TiMoCo [No. 156] | PBEsol+DMFT | largest persistent d-electron local moment in the paramagnet: 0.438 μB | largest equal-time local magnetic moment of any d shell: 1.787 μB | mass enhancement m*/m: 1.504
NiB4 [No. 166] | PBEsol+DMFT | largest persistent d-electron local moment in the paramagnet: 0.017 μB | largest equal-time local magnetic moment of any d shell: 1.050 μB | mass enhancement m*/m: 1.058
WNi2Si2 [No. 139], using the NbNi2Si2 cell parameters | PBEsol+DMFT | largest persistent d-electron local moment in the paramagnet: 0.000 μB | largest equal-time local magnetic moment of any d shell: 0.937 μB | mass enhancement m*/m: 1.055
NiSb4Te7 [No. 164], under an applied pressure of 6 GPa | PBEsol+DMFT | largest persistent d-electron local moment in the paramagnet: 0.413 μB | largest equal-time local magnetic moment of any d shell: 0.997 μB | mass enhancement m*/m: 1.490